DFT results

bare TiN(100) versus amorphous Si3N4 with 4.3 NH2 and 4.3 NH per nm², initial uptake of tricarbonyl(trimethylenemethane)ruthenium after the inhibitor acetic acid (100 Pa; a layer with a one-molecule gap in each cell wherever it stays), precursor at 10 Pa
functional: transition-state theory on r2SCAN+rVV10 (no better than guessing on published processes)
remark: this method missed its lab check on sticking probabilities; first steps on ideal surfaces, not a film's selectivity; one patch of a glass that a learned potential made; the limits are for a further step that takes 1 s or no time; the slab has a lower form; this approach missed its lab check on selectivity; uptake on Si3N4 may be too low; uptake on TiN(100) is rough
lower limit of log10(uptake rate on TiN(100) / uptake rate on Si<sub>3</sub>N<sub>4</sub>) at 150 °C: -0.6
lower limit of log10(uptake rate on TiN(100) / uptake rate on Si<sub>3</sub>N<sub>4</sub>) at 250 °C: -0.5
lower limit of log10(uptake rate on TiN(100) / uptake rate on Si<sub>3</sub>N<sub>4</sub>) at 350 °C: -0.4
upper bound on log10(r_TiN(100)/r_Si<sub>3</sub>N<sub>4</sub>) at 150 °C: 13.6
upper bound on log10(r_TiN(100)/r_Si<sub>3</sub>N<sub>4</sub>) at 250 °C: 11.0
upper bound on log10(r_TiN(100)/r_Si<sub>3</sub>N<sub>4</sub>) at 350 °C: 9.3